DFT results

## pristine (001) facet of C54-type TiSi2, surface Ti atom (bonded to 8 Si, and to O of the adsorbate; 0.2 Å above the adsorbate-free surface's top heavy atom) beside intact adsorbed MoOCl4, coverage 0.64 per nm²
r²SCAN+rVV10 results
remark: the thin slab distorts; the surface is metastable, as it has a lower form; partly dissociated, with a bond stretched by over 18%; at best metastable, as a reacted form is lower
shortest Ti–Si bond: 2.62 Å
maximum Ti–Si bond length: 2.87 Å
Ti–O bond length to the adsorbate: 1.77 Å

## orthorhombic Hf0.5Zr0.5O2(100) slab supported on non-crystalline SiO2, O vacancy with added N (charge +5; 1.0 Å into the amorphous SiO2 from the interface; nearest its centre are N at 0.0 Å, O at 1.2 Å and O at 1.3 Å) in a stack
PBEsol on HSE06 geometries results
remark: atoms' shifts narrowly missed their lab check; one small model of the interface; the alloy is an ordered stand-in; includes a wider rearrangement of the stack; atoms move off their sites; the passivant doesn't stay bonded at the defect
defect-induced initial-state O 1s core-level shift for one atom 3.4 Å from the defect center: 1.68 eV
defect-induced initial-state O 1s core-level shift for one atom 3.5 Å from the defect center: 1.41 eV
defect-induced initial-state Si 2p core-level shift for one atom 3.5 Å from the defect center: 0.85 eV
defect-induced initial-state O 1s core-level shift for one atom 3.6 Å from the defect center: 1.41 eV

## amorphous-phase Ti72B18N10, melt-quenched
PBEsol results
remark: a learned potential made the glass
mass-to-volume ratio m/V: 4.71 g/cm³

## N dangling bond (backed by two Si) near the interface of Si3N4 on GaN(1-100), 1.5 Å into the amorphous Si3N4 from interface 1
HSE06 results
remark: one site in one model; this method missed its lab check
effective correlation energy U_eff at charge state 0: 0.68 eV